We ran r2SCAN+rVV10 on a Mg monomer at a close-packed step on Al(100) and found that its energy at the step's foot relative to the terrace is -0.291 eV.
When a single Fe adatom at a B step (with a triangular microfacet) of Hf(0001) is calculated with RPBE (remark: the adatom is metastable, as it's lower once it enters or rearranges the surface; functionals disagree on its spin), the energy at the step's foot relative to the terrace is -0.694 eV.
When an isolated Cr atom adsorbed at the B-type ledge of Pt(111) (triangular microfacet geometry) is calculated with GGA-PBEsol, the energy at the step's foot relative to the terrace is -0.806 eV.
We ran GGA-PBEsol on a Co monomer at a close-packed step on Ag(100) and found that its energy at the step's foot relative to the terrace is -0.377 eV.
When a single Al adatom at a B step (with a triangular microfacet) of Rh(111) is calculated with r2SCAN+rVV10 (remark: the slab's magnetism may be an artefact), the energy at the step's foot relative to the terrace is -0.880 eV.
We ran RPBE on an isolated Au adatom at the A-type step (square microfacet) of Ir(111) and found that its energy at the step's foot relative to the terrace is -0.617 eV.
When an isolated Ru atom adsorbed at the B-type ledge of Mg(0001) (triangular microfacet geometry) is calculated with GGA-PBEsol (remark: the adatom is metastable, as it's lower once it enters or rearranges the surface; functionals disagree on its spin), the energy at the step's foot relative to the terrace is -1.502 eV.
We ran GGA-PBEsol on a single W adatom at an A step (with a square microfacet) of Os(0001) and found that its energy at the step's foot relative to the terrace is -1.649 eV.
We ran RPBE on an isolated Mg atom adsorbed at the B-type ledge of Pd(111) (triangular microfacet geometry) (remark: the slab's magnetism may be an artefact) and found that its energy at the step's foot relative to the terrace is -0.666 eV.